First-principles data

DFT-r2SCAN gives neutral interstitial Se in Ta$_{2}$W$_{2}$Se$_{7}$Te (No. 6) (calculated in a cell of 24 atoms) a density of states within about 0.4 eV of the Fermi level of 0.327 states/eV per atom.
HSE03 gives a neutral Zr vacancy in Zr$_{2}$Mo$_{3}$Si$_{4}$ (No. 14) (calculated in a cell of 36 atoms) a density of states within about 0.4 eV of the Fermi level of 0.447 states/eV per atom.
DFT-r2SCAN predicts that the (010) surface of La2WMoC3 (Cm) (6.8 Å film) has a surface energy of 1.7 J/m2.
DFT-r2SCAN predicts that a neutral Cu vacancy in Ca$_{3}$Cu$_{2}$Mn$_{2}$As$_{4}$ (No. 164) (calculated in a cell of 33 atoms) has a density of states within about 0.4 eV of the Fermi level of 0.119 states/eV per atom, a net spin moment of the cell of 0.079 μB and a largest spin moment on one atom of 4.159 μB.
DFT-HSE06 gives MgSnFeF$_{6}$ (No. 5) a calculated gap between filled and empty levels of 3.721 eV and a largest spin moment on one atom of 3.555 μB.
mBEEF gives Rb$_{2}$AuCl(10$\bar{1}$0) (No. 166) (film thickness 5.4 Å) a calculated band gap of 2.8 eV.
HSE06+D3 predicts that Mg$_{2}$SeI$_{2}$ (No. 164) has a calculated smallest direct gap of 3.873 eV.
DFT (LDA) gives Mg-site Pb in MgIn$_{2}$ (No. 139) (1-in-9 replacement) (remark: doubtful: it includes the strain energy of another functional's geometry) a substitution energy of 0.3 eV.